4H-niobium diselenide / rVV10 / N(E) within ~0.4 eV of EF 0.749 states/eV per atom
MgGa12 in Im-3 / AM05 / N(E) within ~0.4 eV of EF 0.392 states/eV per atom
AlGaNi2Co2Ti2 in P-4m2, neutral missing Co atom, 32-atom simulation cell / DFT-r2SCAN / N(E) within ~0.4 eV of EF 0.335 states/eV per atom / spin polarization ratio near the Fermi energy 56.99 % / net spin magnetization integrated over the cell 12.99 μB / largest atomic spin magnetic moment 1.449 μB
Rh3Cr2 in I4/mmm, neutral interstitial O atom, 25-atom simulation cell / DFT-r2SCAN / N(E) within ~0.4 eV of EF 0.903 states/eV per atom
TiCo6P4 in P-6m2, C substituting for P (6-fold site), 1 in 12 / DFT-HSE06 / N(E) within ~0.4 eV of EF 0.333 states/eV per atom
Al2CuSe4 in P-42m, neutral missing Se atom, 28-atom simulation cell / HSE12s / N(E) within ~0.4 eV of EF 0.349 states/eV per atom
IrCr in P-6m2, Ir-site Rh, 1/18 substitution / DFT-r2SCAN / N(E) within ~0.4 eV of EF 0.903 states/eV per atom
CuAu2 in I4/mmm, Au-site Pd, 1/18 substitution / DFT-PBEsol (remark: doubtful: the cells may differ in a second way, such as a distortion that only some of them made, so their differences needn't come from the stated change) / N(E) within ~0.4 eV of EF 0.259 states/eV per atom
RuZr4 in P-1 / DFT-HSE06 / N(E) within ~0.4 eV of EF 0.833 states/eV per atom
SnZn5Ti2 in Pbam, Ti-site Mo, 1/8 substitution / N12 / N(E) within ~0.4 eV of EF 0.418 states/eV per atom
WTa2Ge3Si3 in C2 / DFT-PBEsol / N(E) within ~0.4 eV of EF 0.306 states/eV per atom
RhLa4 in I4_1/amd, La-site Sr, 1/24 substitution / DFT-r2SCAN / N(E) within ~0.4 eV of EF 1.162 states/eV per atom